DFT results

r2SCAN+U predicts that Li4Fe3Ti3Sn2O16 (Cm) has a modulus of rigidity of 70 GPa and a Young's modulus of 182 GPa.

r2SCAN+rVV10 gives LaFeSi (P4/nmm) a modulus of rigidity of 31 GPa and a Young's modulus of 80 GPa.

r²SCAN predicts that TbAl4 (Imma) has a modulus of rigidity of 59 GPa and a Young's modulus of 144 GPa.

r2SCAN+rVV10 predicts that Li3MgGe (Cmcm) has a modulus of rigidity of 27 GPa and a Young's modulus of 65 GPa.